Simulation summary

Formula, Space group, Functional, Remark, Energy of mixing from GeSi3 and CSi3 in the Cmme structure [meV/atom]
GeCSi6, Cmm2, r²SCAN+rVV10, doubtful: it includes the strain energy of another functional's geometry, -90.81